First-principles data

Within DFT (PBE), Ti2NbTa2C5 in C2/m (+1.5% biaxial strain in the (100) plane) is found to have a lattice constant a of 10.34 Å, a lattice constant b of 3.182 Å, a lattice constant c of 7.780 Å, a density of 9.148 g/cm³, a mean distance to the nearest neighbour of 2.184 Å and a shortest distance from C to its first shell of neighbours of 2.165 Å.

A 2D sheet of PtS2Se2Sn was studied in rSCAN, where its electron affinity equals 4.89 eV.

InPO4 in Cmmm was studied in DFT (PBEsol), where its energy of formation equals -1.68 eV per atom.

Within DFT (PBE), In4As3P in P-43m (+2.4% biaxial strain in the (001) plane, other dimensions held) is found to have a lowest optical phonon at the zone centre (negative if imaginary) of 54.55 cm⁻¹.

Within DFT (PBE), PdTeSe in P21/c (+1.6% uniaxial strain along [001]) is found to have a lattice constant a of 6.615 Å, a lattice constant b of 6.362 Å, a lattice constant c of 6.601 Å, a density of 7.484 g/cm³, a mean distance to the nearest neighbour of 2.602 Å and a shortest distance from Te to its first shell of neighbours of 2.689 Å.

Al2NP in P3m1 (-2.4% uniaxial strain along [1-100]) was studied in DFT (PBE), where its volume equals 15.1 Å³ per atom.

HfZr4Se10 in R-3m was studied in DFT (PBE), where its energy of formation equals -1.01 eV per atom.

Pb2SbVO6 in Pmm2 was studied in LAK (remark: doubtful: it includes the strain energy of another functional's geometry), where its energy of formation equals -1.81 eV per atom.

Within HSE06@PBE, CdZn3Te4 in Cm (-2.25% biaxial strain in the (001) plane, other dimensions held) is found to have a calculated band gap of 2.04 eV.

Within PET-MAD-S 1.6 (machine-learned potential), CuSScSe in Pmm2 is found to have a shear modulus (Hill average) of 12.80 GPa, a Young's modulus (Hill average) of 36.15 GPa, a Poisson's ratio (Hill average) of 0.412, a longitudinal speed of sound in a polycrystal of 4.588 km/s, a transverse speed of sound in a polycrystal of 1.775 km/s and an elastic Debye temperature of 212.5 K.

Cr5Si6Sr5 in Cm (constrained to the Sr5Mo5Si6 lattice) was studied in r2SCAN meta-GGA (remark: doubtful), where its net moment equals 0.33 μB per atom.

Within DFT (PBEsol), GeO4Sn in Pnc2 is found to have a mean electron mass of 0.18 electron masses.

Within DFT (PBEsol), C2SiTi in P63mc is found to have a lowest optical phonon at the zone centre (negative if imaginary) of 103.2 cm⁻¹.

Within DFT-LDA, As3Cd2K5 in I4/mmm is found to have a volume of 27.9 Å³ per atom.

MoSeTe in P-3m1 (-3.6% biaxial strain parallel to (0001)) was studied in PET-OMAD-S+D3(BJ) (machine-learned potential) (remark: without LO-TO splitting), where its top optical phonon equals 337 cm⁻¹.

Within PW91, Al8Cu3Ir in C222 (+3% biaxial strain in (001), no Poisson relaxation) is found to have a density of states within about 0.4 eV of the Fermi level of 0.409 states/eV per atom.